Calculated properties

When a neutral missing As atom (v_{As}) (site 2 of 5) in InGa4As5 (Cm) (30-atom host supercell) is calculated with r2SCAN (remark: doubtful), the cell spin magnetic moment is 0.988 Bohr magnetons.

We ran rSCAN on Al4SbAs3 (P-43m) and found that its E_f is -0.52 eV atom⁻¹.

We ran PBEsol on Eu3Zn6As5P (P31m) (remark: doubtful) and found that its N(E) within ~0.4 eV of E_F is 0.543 states/eV per atom and its spin polarization near E_F is 75.27 %.

When B1 YN (001) (7.4 Å slab) is calculated with HSE06@PBE, the IP is 3.91 eV.

When C on the N site (C_{N}) (site 2 of 2) in beta-Ge3N4 (1/16 substitution) is calculated with HSE06@PBE (remark: doubtful), the calculated largest gap near E_F is 1.794 eV.

When TiMoRe2 (110) (Fm-3m) (8.8 Å slab) is calculated with PBEsol (remark: doubtful: it includes the strain energy of another functional's geometry), the surface energy is 3.52 J m⁻².

When CoAl (11-20) (R-3m) (9.4 Å slab) is calculated with vdW-DF-cx, the magnetic moment per atom is 0.34 μ_B/atom.

We ran PET-OMat-S (machine-learned potential) on a neutral Ge-on-Si antisite (next to 2 Ge and 8 Mo) in V2Mo8Ge3Si3 (C2) (32-atom cell, from the pure elements) and found that its formation enthalpy is 0.88 eV.

When NiRu3 (Pm-3m) is calculated with PBEsol, the E_f is 0.19 eV atom⁻¹.

We ran PET-MAD-S 1.6 (machine-learned potential) on FeSi-type AuBe (001) (7.0 Å slab) and found that its surface energy is 1.20 J m⁻².

We ran r²SCAN+rVV10 on a nanosheet of SnGeBi4Te8 (C2/m) (1L) (remark: doubtful: it includes the strain energy of another functional's geometry) and found that its E_f is -0.19 eV atom⁻¹.

When Ti2Mo3 (100) (C2/m) (12.7 Å slab) is calculated with LDA, the work function Φ is 3.69 eV.